DFT results

Formula & Symmetry & System & Method & Remark & Result \\
\hline
tetragonal ZrTiSn & P4/nmm, No. 129 & - & r2SCAN & - & cell volume per atom 21.0 Å³/atom \\
tetragonal Hf$_3$Ru$_2$Pd & P4/mmm, No. 123 & (110) face, 9.0-Å-thick slab & PBEsol & - & specific surface energy 2.07 J/m2 \\
orthorhombic La$_3$FeC$_3$ & Cmcm, No. 63 & - & r2SCAN & doubtful & ΔE$_f$ -0.19 eV atom⁻¹ \\
Ga4NP2As & P3m1 & (11-20) surface, 7.4 Å film & HSE06 & doubtful: it includes the strain energy of another functional's geometry & specific surface energy 0.33 J/m2 \\